Computed values

At the r²SCAN molecular dynamics level, one impact of a neutral 25 eV Ar atom on bare amorphous Al2O3 (incident along the normal, on a line that passes 0.83 Å from O 1.5 Å below the top and 1.21 Å from Al 1.9 Å below the top, slab at 0 K) (remark: one trajectory, not a mean; a learned potential made the glass) shows a total kinetic energy of the atoms remaining at the end of the 266 fs trajectory of 6.39 eV, a ΔE_pot(t_end = 266 fs) of 8.72 eV and an energy dissipated by the damping representing the surrounding solid by the end of the 266 fs run of 7.39 eV.
At the r²SCAN molecular dynamics level, one impact of a neutral 5 eV Cl atom on freestanding monolayer h-BN (incident along the normal, on a line that passes 0.71 Å from B at the top and 0.73 Å from N at the top, slab at 0 K) (remark: an atom too slow to escape was removed all the same; one trajectory, not a mean) shows a total kinetic energy of the atoms remaining at the end of the 225 fs trajectory of 2.13 eV, a ΔE_pot(t_end = 225 fs) of 2.35 eV and an energy dissipated by the damping representing the surrounding solid by the end of the 225 fs run of 0.53 eV.
At the r²SCAN molecular dynamics level, one impact of a neutral 5 eV H atom on Si0.5Ge0.5(100)-(2×1), with one Cl on each dimer atom (incident along the normal, on a line that passes 0.53 Å from Cl 2.0 Å above the top and 1.22 Å from Ge at the top, slab at 0 K) (remark: one trajectory, not a mean) shows a total kinetic energy of the atoms remaining at the end of the 87 fs trajectory of 0.05 eV, a ΔE_pot(t_end = 87 fs) of 0.09 eV and an energy dissipated by the damping representing the surrounding solid by the end of the 87 fs run of 0.00 eV.